ωB97X-D3(BJ) run on the reactant complex of the gas-phase protolysis Ru(Me-amd)2(CO)2 + (CH3)2NNH2 → Ru(CH3N(CH3)NH)(Me-amd)(CO)2 + HMe-amd, singlet; HMe-amd: N,N'-dimethylacetamidine, Me-amd: N,N'-dimethylacetamidinate finished: Ru-N bond length (bond that breaks during the reaction) = 2.14 Å, Mayer bond order of the reaction's scissile Ru–N bond = 0.51, H-N bond length (bond that breaks during the reaction) = 1.08 Å, Mayer bond order of the reaction's scissile H–N bond = 0.85, Ru–N separation for the bond created by the reaction = 2.12 Å, ruthenium-nitrogen bond order from Mayer analysis for the bond that the reaction forms = 0.56